Calculated properties

a-Al$_{2}$O$_{3}$–crystalline Ir$_{3}$V interface, with 7 interfacial O atoms per nm²; r2SCAN meta-GGA (remark: a learned potential made the glass); work function of the parted electrode: 5.845 eV; unrelaxed work of separation: 2.252 J/m²
Sr-ended SrVO$_{3}$(001)–Cu(001) interface; r²SCAN+rVV10; work of separation: 0.97 J/m²; work of adhesion (at most twice the metal's surface energy): 0.97 J/m²; contact angle: 121 degrees